compound; symmetry; case; method; remark; result
monoclinic Mo2W2S5Se3; Cm, no. 8; -; HSE06+D3(BJ); -; "theoretical width of the largest electronic gap close to EF 1.292 eV; theoretical HOMO-LUMO gap 1.292 eV"
fluorite-type CoSi2; Fm-3m; Pd substituting for Si, 1 in 32; r2SCAN+rVV10; doubtful; substitutional energy 1.52 eV
PtSe2; R-3m; sheet, 1 layer; HSE06+D3; -; E_vac − E_CBM 4.08 eV
TlAlF4; C2/c; -; DFT-LDA; -; "theoretical width of the largest electronic gap close to EF 4.267 eV; theoretical HOMO-LUMO gap 4.267 eV"
monoclinic AlCu2Pt; C2/m, no. 12; -; PET-OMat-S (machine-learned potential); without LO-TO splitting; ω_max(Γ) 316 cm-1
monoclinic Zn3MgSeTe3(010) surface; Cm, no. 8; 8.5 Å slab; DFT-LDA; -; valence band maximum below the vacuum level 5.72 eV
monoclinic PtSiS3; C2/m, no. 12; -; rev-vdW-DF2; -; "onset energy of strong light absorption (abs. coeff. 10/μm) 2.266 eV; optical reflectivity at a wavelength of 589 nm 31.77 %; refractive index at a wavelength of 589 nm 3.559; extinction coefficient κ (λ = 589 nm) 0.280; refractive index at a wavelength of 193 nm 2.163; extinction coefficient κ (λ = 193 nm) 1.940"
monoclinic NbTl2CsTe3Se; Cm, no. 8; -; HSE06 hybrid DFT; -; theoretical energy gap 2.20 eV